Computed values

When the second transition state in the aqueous cleavage of the Ge-Si bond of Ge(SiH3)3-SiH3 (a cluster model of SiGe) by NH2O⁻ (3 further explicit waters, etchant at 1 mol/L, direct path with no adduct; at this point: Ge-O forms and H transfer) is calculated with ωB97M-V/SMD//B3LYP-D4, the partial charge on the central Ge from IAO population analysis is 0.31 e, the IAO partial charge of the leaving silicon atom is 0.02 e and the Wiberg bond index of the forming Ge–O bond is 0.15.
We ran PBE0-D3(BJ)/SMD//B3LYP-D4 on the Si–Si cleavage step in silicon wet etching by aqueous OH⁻ with N(CH$_{3}$)$_{4}$⁺ (cluster model SiH(OH)$_{2}$-SiH$_{3}$) (with 3 extra water molecules treated explicitly, 1 mol L⁻¹ preassembled etchant, via an associative pathway) (remark: this method missed its lab check; no saddle was found, so a constrained structure stands in for it) and found that its ΔG$_{TS1}$ relative to the sum of the isolated reactants (Si–O bond making, T = 25 °C) is 28.4 kJ/mol.
When Ge at an Ni site in a-Ni$_{60}$Nb$_{40}$ (site-averaged) is calculated with RPBE on r2SCAN geometries (remark: the same calculation in r2SCAN missed its lab check; a learned potential made the glass; only 2 sites gave a value; sites were chosen for an easy hop of the host's atom), the E$_{a}$(vacancy hop) − E$_{a}$(Ni self-hop), from barrier difference minus vacancy binding is -0.30 eV.
When an O atom (bonded to 2 Si at 1.65 to 1.68 Å with an angle of 137°; 2.9 Å from the defect's centre; 0.5 Å into the Si from the interface) at a Si vacancy (charge 0; 2.1 Å into the Si from the interface) in a stack of SiO$_{2}$/Si(001) under 1.5% biaxial compressive strain is calculated with HSE06 (remark: one small model of the interface), the ground-state intrinsic atomic orbital (IAO) charge on the oxygen atom is -0.88 e.